Computed values

crystal  symmetry  theory  result
monoclinic Nb₃I₇Br  Cm, No. 8  r²SCAN+rVV10  net magnetic moment 0.00 μB per atom
cubic Cs₄PbGe₃Br₁₂  Im-3m, No. 229  r²SCAN+rVV10  field gradient Vzz (Cs) 1.19 ×10²¹ V/m²; field gradient's asymmetry (Cs) 0.00; quadrupole coupling size (Cs) 0.099 MHz; highest NQR line (Cs) 0.021 MHz; field gradient Vzz (Pb) 0.00 ×10²¹ V/m²; field gradient Vzz (Ge) -1.95 ×10²¹ V/m²
monoclinic CsMgGaBr₄  P2₁/m, No. 11  r²SCAN+SOC  valence spin splitting 0.00 meV; valence spin splitting coefficient α 0.00 eV Å; conduction spin splitting 0.00 meV; conduction spin splitting coefficient α 0.00 eV Å
VTe4  P4/nbm  r²SCAN+SOC  magnetic anisotropy constant 0.45 MJ/m³; magnetic anisotropy energy 0.40 meV per magnetic atom